* La2Cr2C3 [C2/m, monoclinic], Mo_Cr, 1 of 8 replaced: DFT-LDA (remark: doubtful: it includes the strain energy of another functional's geometry) substitutional energy 0.32 eV
* rhombohedral perovskite LaAlO3, Ta_Al, 1 of 8 replaced: WC total spin moment per cell 2 Bohr magnetons
* M-type YTaO4, Ga_Ta, 1 of 4 replaced: r2SCAN meta-GGA total spin moment per cell 2 Bohr magnetons, largest on-site spin moment 0.684 Bohr magnetons
* Ti2Pt2SSe7 [P3m1, trigonal], Te_Se (site 6 of 7), 1 of 21 replaced: r²SCAN+D3(BJ) average DOS within approximately ±0.4 eV of the Fermi level 0.302 states/eV per atom
* Ba2LaFeO6 [Fm-3m, cubic], neutral V_Ba, supercell size: 30 atoms: r²SCAN+rVV10 (remark: not the ground state) total spin moment per cell 11 Bohr magnetons, largest on-site spin moment 2.506 Bohr magnetons
* SrAl2Te4 [I422, tetragonal], neutral V_Sr, 28-atom simulation cell, with respect to the elemental phases: MACE-MPA-0 (machine-learned potential) ΔE_f 4.22 eV
* MoP2 [Cmc21, orthorhombic], In_Mo, 1 of 12 replaced: optB88-vdW (remark: doubtful: it includes the strain energy of another functional's geometry) substitutional energy 4.28 eV
* (10-10)-oriented Mg4Pd2Ag3 surface [P-3m1, trigonal], film 11.7 angstroms in thickness: r²SCAN+D3(BJ)-ATM calculated energy gap 0.00 eV
* Cd4SSe3 [C2/m], (010) surface, 9.8 Å film: HSE06 hybrid DFT average DOS within approximately ±0.2 eV of the Fermi level 0.068 states/eV per atom
* Ti3CAsN [P-3m1, trigonal], neutral V_Ti (next to 3 C), supercell size: 48 atoms: DFT (PBEsol) average DOS within approximately ±0.4 eV of the Fermi level 0.407 states/eV per atom
* Ga3AlP2As2 [P-4m2], Zn substituting for Al, 1 in 4: mBEEF (remark: doubtful: it includes the strain energy of another functional's geometry) substitutional energy 1.60 eV
* (11-20)-oriented SrRhAs surface [P63/mmc, hexagonal], film 8.3 angstroms in thickness: DFT (PBEsol) specific surface energy 1.04 J m-2
* (100)-oriented YZrAs surface [I4/mmm, tetragonal], film 4.0 angstroms in thickness: r2SCAN meta-GGA WF 3.45 eV
* (010)-oriented CdS surface [Pmmn, orthorhombic], film 6.4 angstroms in thickness: TASK calculated energy gap 3.02 eV; vs observed: bulk CdS (P63mc): band gap = 2.4 eV (bulk)
* Ti4SiN3 [P63/mmc], Sn substituting for Si, 16.7% Sn: r2SCAN meta-GGA average DOS within approximately ±0.4 eV of the Fermi level 0.460 states/eV per atom
* ordered Sn0.4Ge0.6 [C2/m, monoclinic], In_Ge (site 2 of 3), 1 of 18 replaced: DFT (PBEsol) substitutional energy 0.12 eV
* In3Ga2AlAs6 [Pmm2, orthorhombic], neutral Al_Ga, 24-atom simulation cell, with respect to the elemental phases: HSE06 hybrid DFT (remark: doubtful: it includes the strain energy of another functional's geometry) ΔE_f -0.36 eV
* Sc5Bi3S [P63/mcm]: r²SCAN+D3(BJ)-ATM heat of formation -1.12 eV atom⁻¹
* (010)-oriented CoPd3Ni3 surface [Imm2, orthorhombic], film 8.9 angstroms in thickness: EAM (force field) specific surface energy 1.73 J m-2
* ordered Zr0.25Ti0.75V2 [P3m1, trigonal]: vdW-DF3-opt1 average DOS within approximately ±0.4 eV of the Fermi level 1.762 states/eV per atom
* Ag3Cu4 [R-3m]: DFT (PBEsol) minimum optical phonon frequency ω_min at the Γ point (imaginary modes negative) 39.73 cm^-1
* TcCl3 [C2/m, monoclinic], freestanding sheet, thickness of 3 layers: r²SCAN+D3(BJ) cleavage energy E_cl 0.25 J m-2
* Pt8ZnCd5Al2 [Amm2]: HSE06 hybrid DFT cell volume per atom 16.1 Å3/atom
* SnAs [R3m, rhombohedral], freestanding sheet, 1 monolayer: DFT-LDA cleavage energy E_cl 0.29 J m-2
* (101)-oriented Mn3Co7 surface [P4/mmm, tetragonal], film 7.2 angstroms in thickness: DFT (PBEsol) (remark: not the ground state; doubtful) magnetization M 1.18 μB/atom
* OsSi [Pm-3m, cubic], neutral V_Si, supercell size: 32 atoms: vdW-DF3-opt2 average DOS within approximately ±0.4 eV of the Fermi level 0.374 states/eV per atom
* (110)-oriented CrAu8 surface [I4/mmm, tetragonal], film 12.2 angstroms in thickness: r2SCAN meta-GGA average DOS within approximately ±0.2 eV of the Fermi level 0.318 states/eV per atom, spin polarization near the Fermi level 14.63 %, largest on-site spin moment 3.945 Bohr magnetons
* (10-10)-oriented Ti3MoAl2 surface [P-3m1, trigonal], film 7.7 angstroms in thickness: DFT (PBEsol) specific surface energy 2.43 J m-2
* (11-20)-oriented Nb2CSi surface [P63/mmc, hexagonal], film 8.0 angstroms in thickness: rev-vdW-DF2 WF 4.20 eV
* Hf4RhCu [P4/mmm], Fe substituting for Cu, 1 in 4: r2SCAN meta-GGA unit-cell parameter a 3.222 Å, lattice constant c 10.67 Å, average bond length at the dopant site (8 nearest neighbors) 2.778 Å, lattice volume change on a per-atom basis -0.949 %
* Zr2Ti2VC5 [R-3m, rhombohedral], neutral Vac_V, supercell size: 40 atoms: DFT-LDA average DOS within approximately ±0.4 eV of the Fermi level 0.291 states/eV per atom
* Ag2In [P-6m2, hexagonal], Al_In (site 1 of 3), 1 of 16 replaced: r²SCAN+SOC (remark: doubtful: it includes the strain energy of another functional's geometry) substitutional energy 0.05 eV